First-principles data

DFT (PBE) run on monoclinic ordered Si0.25Ge0.75O2 [C2], -2.4% (010) biaxial strain finished: longest distance from Si to its first shell of neighbours = 1.634 Å, strain normal to the (010) plane = 1.099 %
DFT (r2SCAN) run on monoclinic Sn4GeSi7 [Cm], +1% uniaxial deformation along [010] finished: longest distance from Si to its first shell of neighbours = 2.621 Å, mean transverse strain = -0.224 %
DFT (PBE) run on orthorhombic PdPtSi2 [Pmc21] finished: longest distance from Si to its first shell of neighbours = 2.845 Å
DFT (r2SCAN) run on orthorhombic Ti3WSi4 [Pmm2] finished: longest distance from Si to its first shell of neighbours = 3.003 Å
DFT (PBEsol) run on monoclinic PtTi3Si4 [Pm], -0.8% (001) biaxial strain finished: longest distance from Si to its first shell of neighbours = 2.808 Å, strain normal to the (001) plane = 1.172 %
DFT-LDA run on C49 TiSi2 [Cmcm] finished: longest distance from Si to its first shell of neighbours = 3.087 Å
DFT (PBE) run on monoclinic ordered Si0.5Ge0.5O2 [P21], -1.5% (001) biaxial strain finished: longest distance from Si to its first shell of neighbours = 1.639 Å, strain normal to the (001) plane = 0.682 %
DFT (PBEsol) run on SnGe2SiO8 [Pm], -3% uniaxial strain along [010] finished: longest distance from Si to its first shell of neighbours = 1.829 Å, mean transverse strain = 1.027 %
DFT (PBEsol) run on B27 TiSi, +1% uniaxial deformation along [010] finished: longest distance from Si to its first shell of neighbours = 2.731 Å, mean transverse strain = -0.285 %
DFT (PBEsol) run on orthorhombic ordered Ge0.0625Si0.9375 [Amm2], -2.4% (010) biaxial strain finished: longest distance from Si to its first shell of neighbours = 2.384 Å, strain normal to the (010) plane = 1.539 %
DFT (PBEsol) run on orthorhombic PdTiSi2 [Pmn21], +1% uniaxial deformation along [001] finished: longest distance from Si to its first shell of neighbours = 3.228 Å, mean transverse strain = -0.303 %
DFT (PBE) run on monoclinic ordered Sn0.5Ge0.5Si2N4 [Pm], +3% (001) biaxial strain finished: longest distance from Si to its first shell of neighbours = 1.862 Å, strain normal to the (001) plane = -2.466 %
DFT (PBEsol) run on monoclinic ordered Sn0.5Ge0.25Si0.25O2 [Pm], +1.5% (001) biaxial strain finished: longest distance from Si to its first shell of neighbours = 1.928 Å, strain normal to the (001) plane = -1.750 %
DFT (PBE) run on Sn3Si2C3 [Amm2] finished: longest distance from Si to its first shell of neighbours = 2.700 Å
DFT (r2SCAN) run on orthorhombic NbV2TiSi8 [Pmm2], +2% (001) biaxial strain finished: longest distance from Si to its first shell of neighbours = 2.986 Å, strain normal to the (001) plane = -1.901 %
DFT (PBEsol) run on orthorhombic TiSrSi2 [Pmc21] finished: longest distance from Si to its first shell of neighbours = 2.626 Å
DFT (PBEsol) run on monoclinic Si2CGe [Pm], +0.8% uniaxial deformation along [001] finished: longest distance from Si to its first shell of neighbours = 2.382 Å
DFT (PBE) run on monoclinic HfSi2N4 [Cc], -3.6% uniaxial deformation along [100] finished: longest distance from Si to its first shell of neighbours = 1.915 Å, mean transverse strain = 0.883 %
DFT (PBEsol) run on Zn3Pt3Si2 [Pmmm], at 12 GPa finished: longest distance from Si to its first shell of neighbours = 2.743 Å, change in volume = -5.743 %
DFT (PBEsol) run on monoclinic Si4C3Ge [Cm], -4.5% uniaxial deformation along [100] finished: longest distance from Si to its first shell of neighbours = 2.124 Å, mean transverse strain = 1.296 %
DFT (PBEsol) run on monoclinic SnSi5Ge6 [Cm], +0.5% uniaxial deformation along [010] finished: longest distance from Si to its first shell of neighbours = 2.441 Å, mean transverse strain = -0.105 %
DFT (PBEsol) run on Ti2SiGe [P21/m], +1% biaxial strain in the (001) plane finished: longest distance from Si to its first shell of neighbours = 2.826 Å, strain normal to the (001) plane = -0.921 %
DFT (r2SCAN) run on orthorhombic ordered Tl3Si0.5Ge0.5F7 [Cmmm], +2.4% (100) biaxial strain finished: longest distance from Si to its first shell of neighbours = 1.707 Å, strain normal to the (100) plane = -2.054 %